Si(111):OH (1 ML, atop every top Si), one impact of a neutral 25 eV Ar atom, incident along the normal, aimed at a point 0.1 Å from the highest Si atom, on a line that passes 0.70 Å from H 2.1 Å above the top and 0.18 Å from O 1.7 Å above the top, slab at 0 K, at the moment of the greatest force on the projectile by r²SCAN molecular dynamics (remark: one trajectory, not a mean) -> force acting on the projectile 27.9 eV/Å, distance between the projectile and the nearest O atom 1.61 Å, instantaneous penetration depth of the projectile from the topmost host atom (negative above it) -2.97 Å, kinetic energy of the projectile 9.24 eV